Computed values

| Compound | System | Theory | Remark | E$_{ads}$ (negative for stable adsorption) [eV] |
|---|---|---|---|---|
| RuCpEt(CO)2 adsorbed on amorphous SiO2 with 2.1 OSiMe3 and 2.1 OH per nm² | adsorbed as the whole molecule, 0.69 per square nanometre | rev-vdW-DF2//r²SCAN+rVV10 | not checked against measurements; one small patch, and a learned potential made the glass; the surface is metastable, as it has a lower form | -0.70 |